Simulation summary

Bi2O3 (bismuth(III) oxide) (No. 1) was studied in r²SCAN, where its ρ_calc equals 9.16 g/cm³, its formation energy with respect to competing phases equals 19 meV/atom and its E_coh per atom equals 3.88 eV/atom. Experimentally, Bi2O3 (P21/c) has a cohesive energy of 1735.6 kJ/mol (298 K, standard enthalpy of atomisation). Experimentally, Bi2O3 (monoclinic, P21/c) has a density of 9200 kg/m³.
Within r²SCAN+rVV10, CsIr2B2 (Pmna) is found to have a ρ_calc of 8.01 g/cm³, a formation energy with respect to competing phases of 287 meV/atom, an E_coh per atom of 5.69 eV/atom and an electronic DOS g(EF) of 0.19 per eV per atom.
AgF2 (silver difluoride) (No. 140) was studied in r²SCAN, where its ρ_calc equals 5.84 g/cm³, its formation energy with respect to competing phases equals 23 meV/atom and its E_coh per atom equals 2.85 eV/atom. As measured, AgF2 (Pbca) has a density of 5.942 g/cm³ (293 K).
Within r²SCAN+rVV10, NaAlSi (No. 129) is found to have a ρ_calc of 2.11 g/cm³, a formation energy with respect to competing phases of -101 meV/atom, an E_coh per atom of 3.37 eV/atom and an electronic DOS g(EF) of 0.12 per eV per atom.
Within r²SCAN, CsAl3Si2F18 (No. 164) is found to have a ρ_calc of 2.40 g/cm³ and an E_coh per atom of 5.13 eV/atom.
CsK3Sn2Cl8 (No. 1) was studied in r²SCAN+rVV10, where its ρ_calc equals 2.92 g/cm³, its formation energy with respect to competing phases equals 27 meV/atom and its E_coh per atom equals 3.34 eV/atom.
MoO(AsO4) (No. 62) was studied in r²SCAN+U, where its ρ_calc equals 4.26 g/cm³ and its formation energy with respect to competing phases equals 11 meV/atom.
Within r²SCAN+D4, AuGe16F31 (No. 1) is found to have a ρ_calc of 4.18 g/cm³ and a formation energy with respect to competing phases of 43 meV/atom.
NiAs-type TiTe (P63/mmc) (no spin) was studied in r²SCAN+rVV10, where its ρ_calc equals 6.92 g/cm³, its E_coh per atom equals 4.43 eV/atom and its electronic DOS g(EF) equals 0.765 per eV per atom.
Fe3InTe3 (P21/m) was studied in r²SCAN, where its ρ_calc equals 6.79 g/cm³, its formation energy with respect to competing phases equals 132 meV/atom, its E_coh per atom equals 3.40 eV/atom and its electronic DOS g(EF) equals 0.60 per eV per atom.
Within LDA, BaAl2As2 (P21/c) is found to have a ρ_calc of 4.64 g/cm³ and a formation energy with respect to competing phases of 0 meV/atom.
Na3AuGa4Si8O24 (P2) was studied in r²SCAN, where its ρ_calc equals 4.51 g/cm³, its formation energy with respect to competing phases equals 54 meV/atom and its E_coh per atom equals 5.64 eV/atom.
Cs5Sc2Te4 (No. 164) was studied in r²SCAN+rVV10, where its ρ_calc equals 3.97 g/cm³, its E_coh per atom equals 3.06 eV/atom and its electronic DOS g(EF) equals 0.454 per eV per atom.
Chevrel-phase Mo3S4 (no spin) was studied in r²SCAN, where its ρ_calc equals 5.11 g/cm³, its E_coh per atom equals 4.89 eV/atom and its electronic DOS g(EF) equals 0.575 per eV per atom. As measured, Mo3S4 (R-3) has a density of 5.2 g/cm³ (X-ray density from lattice parameters).
double perovskite Sr2MgTeO6 (No. 87) was studied in r²SCAN, where its ρ_calc equals 5.65 g/cm³, its formation energy with respect to competing phases equals -64 meV/atom and its E_coh per atom equals 5.01 eV/atom.
Within r²SCAN, Y5Rh3 (P4/mmm) is found to have a ρ_calc of 6.50 g/cm³, an E_coh per atom of 5.26 eV/atom and an electronic DOS g(EF) of 0.829 per eV per atom.
Within r²SCAN, Ag3Po2 (No. 51) is found to have a ρ_calc of 9.38 g/cm³, a formation energy with respect to competing phases of 18 meV/atom, an E_coh per atom of 2.58 eV/atom and an electronic DOS g(EF) of 0.40 per eV per atom.
ZrTe2 (zirconium ditelluride) (No. 227) was studied in r²SCAN+D4, where its ρ_calc equals 6.00 g/cm³, its formation energy with respect to competing phases equals 20 meV/atom and its electronic DOS g(EF) equals 0.05 per eV per atom. In the lab, ZrTe2 (P-3m1) shows a density of 6.38 g/cm³.
AgTa3V2O13 (No. 5) was studied in r²SCAN+rVV10, where its ρ_calc equals 6.90 g/cm³, its formation energy with respect to competing phases equals 49 meV/atom and its E_coh per atom equals 6.60 eV/atom.
Within r²SCAN+rVV10, LiAl7As6Se2 (Pmc21) is found to have a ρ_calc of 3.66 g/cm³, a formation energy with respect to competing phases of 8 meV/atom and an E_coh per atom of 3.98 eV/atom.
Within r²SCAN, kesterite CuZn2InS4 is found to have a ρ_calc of 4.46 g/cm³, a formation energy with respect to competing phases of 4 meV/atom and an E_coh per atom of 3.43 eV/atom.
Within r²SCAN, In(CN2)F (No. 65) is found to have a ρ_calc of 3.94 g/cm³, a formation energy with respect to competing phases of 24 meV/atom and an E_coh per atom of 4.84 eV/atom.
Ba2Sr4Cd3Mo3O18 (No. 147) was studied in r²SCAN+rVV10, where its ρ_calc equals 6.18 g/cm³, its formation energy with respect to competing phases equals 13 meV/atom and its E_coh per atom equals 5.40 eV/atom.
AgCl (silver(I) chloride) (No. 63) was studied in rev-vdW-DF2, where its ρ_calc equals 4.69 g/cm³ and its formation energy with respect to competing phases equals 122 meV/atom. When AgCl (Fm-3m) is measured, the density is 5.56 g/cm³ (single crystal, 293 K).